First-principles data

Q: What does optB86b-vdW give for β-GeSe2 (P21/c)?
A: The sliding barrier ΔE_slide is 5.59 meV Å⁻² and the sliding energy barrier (higher value if there are two interlayer gaps) is 5.59 meV Å⁻².